DFT results

a-Fe71P17Nb12 | r2SCAN (remark: a learned potential made the glass) | harmonic specific heat at 100 K 0.235 J/g·K | harmonic specific heat at 150 K 0.318 J/g·K | harmonic specific heat at 200 K 0.362 J/g·K | harmonic specific heat at 250 K 0.388 J/g·K | harmonic specific heat at 300 K 0.403 J/g·K | harmonic specific heat at 400 K 0.419 J/g·K
melt-quenched amorphous Si0.61Y0.39O1.38N0.28 | r²SCAN+rVV10 (remark: a learned potential made the glass) | harmonic specific heat at 500 K 0.705 J/g·K | harmonic specific heat at 600 K 0.742 J/g·K